Calculated properties

We ran PBEsol on rescaled r²SCAN geometries on cleavage through a sheet of interstitial H in the (111) plane of Al (space group Fm-3m) (14.52 H per nm² or 1 per primitive cell of the plane, neutral cell, cut between atomic planes 2.30 Å apart) (remark: not checked against measurements; the guests by themselves already part the crystal) and found that its relaxed work of separation W_sep (both surfaces combined) is 1.06 J/m^2.
When the elementary step *AlH(acac) → *AlH + *acac on the Al/Sc termination of Al3Sc(111) (acac: acetylacetonate) is calculated with rev-vdW-DF2 (remark: DFT didn't follow the whole path), the length of the breaking Al-O bond in the transition state is 1.90 Å, the rigid-slab imaginary frequency at the first-order saddle point, given as a positive number is 65 cm-1, the Bader charge on the adsorbate in the transition state (net) is -2.03 e and the ZPVE correction to the forward barrier height is -0.09 eV.
When a C atom (in C12H33N4Zr; bonded to 3 H and C; C-C 1.51 Å) of reacted Zr(NEtMe)4 (turned into C12H33N4Zr (with H from the slab, on O)) on SiO2(0001) (α-quartz, 9.7 geminal silanols/nm²) (coverage 0.70 per nm²) is calculated with r²SCAN ΔSCF on r²SCAN+rVV10 geometries (remark: not checked against measurements; other products may be lower), the core-level C 1s binding-energy shift (relative to C bonded to 3 H and C in gaseous Zr(NEtMe)4) is 0.60 eV, the initial-state part of the C 1s shift (relative to C bonded to 3 H and C in gaseous Zr(NEtMe)4) is 1.10 eV and the final-state (screening) part of the C 1s shift (relative to C bonded to 3 H and C in gaseous Zr(NEtMe)4) is -0.50 eV.
When an isolated neutral In–Hg atom pair (lowest electronic state found, head-on collision, by centre-of-mass energy) is calculated with scalar-relativistic r²SCAN (remark: not checked against measurements), the minimum internuclear distance at a collision energy of 1000 eV is 0.764 Å and the minimum internuclear distance at a collision energy of 3000 eV is 0.562 Å.
We ran r²SCAN+rVV10 + transition-state theory with a kT/h prefactor on a regular Si-O bond near the interface of HfO2/SiO2 on Si(001) (1.7 Å into the amorphous SiO2 from interface 1, the upper (001) face of Si against SiO2, total charge 0, reaction: among the atoms of Si-O + H2, a step that breaks Hf-H and H-H and forms O-H and Si-H) (remark: one path at one site in one model; a more direct path may be much lower; not checked against measurements) and found that its log₁₀ of the forward reaction rate (s⁻¹) including zero-point energy at 125 °C is -25.1, its log₁₀ of the forward reaction rate (s⁻¹) including zero-point energy at 400 °C is -9.4, its log10 k_r (s⁻¹, ZPE-corrected, T = 125 °C) is 2.3 and its log10 k_r (s⁻¹, ZPE-corrected, T = 400 °C) is 6.9.
We ran scalar-relativistic r²SCAN on an isolated neutral Mo–Xe atom pair (lowest electronic state found, classical scattering by the repulsive part of the potential, Xe striking Mo at rest, by laboratory energy) (remark: not checked against measurements) and found that its S_n at 237 eV is 668 eV Å², its S_n at 711 eV is 1250 eV Å², its S_n at 2368 eV is 2260 eV Å² and its S_n at 7105 eV is 3650 eV Å².
When the aqueous cleavage of the Ga-O bond of Ga(OH)2(H2O)-OZn(OH)(H2O)2 (a cluster model of an oxide of In, Ga, Zn or Sn, such as IGZO or ITO) by oxalic acid (3 further explicit waters, etchant at 1 mol/L, a path on which the metal first binds the new group) is calculated with ωB97M-V/SMD//B3LYP-D4 (remark: this method missed its lab check; includes the metal's uptake of water; the metal may hold too few waters; forms with a further bridge, which can be much lower, were left out), the relative Gibbs energy of the pre-reactive complex (25 °C, separated reactants as zero) is -38.4 kJ mol⁻¹, the ΔG for forming the first intermediate, with the bond unbroken and a new non-water ligand on the metal, from the separate reactants at 25 °C is -47.6 kJ mol⁻¹, the G_rel of intermediate 2 after coordination of a new non-water ligand to the metal and before bond cleavage (25 °C, reference: separated reactants) is -69.4 kJ mol⁻¹, the ΔG(separated reactants → Int3, 25 °C) with the bond unbroken and a new metal-bound group other than H₂O is -38.7 kJ mol⁻¹ and the Gibbs energy ΔG of the post-reactive complex relative to the reactants at infinite separation (25 °C) is -44.0 kJ mol⁻¹.
When a single Mo adatom on Ta(110) with Co in a quarter of its top layer is calculated with RPBE (remark: not checked against measurements; the adatom is metastable, as it's lower once it enters or rearranges the surface; the slab's magnetism may be an artefact; the added element's arrangement is assumed), the E_d (hopping, easiest direction) is 1.644 eV and the E_a for exchange with a surface atom is 0.283 eV.
We ran RPBE on the Al vacancy on Li-terminated L12 Al3Li(100) (top atoms shifted to the lowest form found in the cut's own cell) (remark: not checked against measurements; this form of the face wouldn't be stable in equilibrium) and found that its 300 °C effective formation energy referred to the bulk crystal at stoichiometry is -0.05 eV.
When Ba3Sn5 (space group Cmcm) (r2SCAN structure, axes b < a < c) is calculated with r²SCAN+SOC + Boltzmann transport with a constant mean free path (remark: the same calculation in r2SCAN missed its lab check), the apparent carrier concentration from the magnitude of the mean Hall coefficient at 295 K is 1.50 ×10²² cm⁻³ and the Hall-effect mobility at 295 K per nm of carrier mean free path is 0.980 cm2/V·s.
We ran B2GP-PLYP-D3(BJ)//ωB97X-D3(BJ) on the gas-phase dissociative electron attachment e⁻ + SH(NEt2) → SH + NEt2⁻ (remark: not checked against measurements) and found that its thermochemical threshold at 0 K is 1.76 eV.
We ran r²SCAN+rVV10 on a single Cu adatom on bare Si(100), with buckled dimers (p(2×2)) and found that its shortest distance to an Si atom at the transition state of the lowest-barrier hop is 2.25 Å, its Δz from the clean surface's topmost atom, at the saddle point of the hop with the lowest activation energy is 1.34 Å, its Bader charge at the saddle point of the lowest-barrier hop is -0.05 e and its adatom local spin magnetic moment, magnitude, by Hirshfeld analysis at the saddle of the minimum-barrier hop is 0.19 Bohr magnetons.